Calculated properties

r2SCAN molecular dynamics predicts that the Si knock-on in SiO2 (silica) (180-atom α-quartz supercell at 0 K, knock-on bonded to 4 O, about 3° from the reversed direction of one bond, 66° from the nearest bond, 68° from the c axis, miss distance 1.4 Å at the Si atom 4.7 Å ahead) (remark: this method missed its lab check in oxides; a lower window of damage may have been missed) has a threshold displacement energy for any permanent damage of 37.4 eV.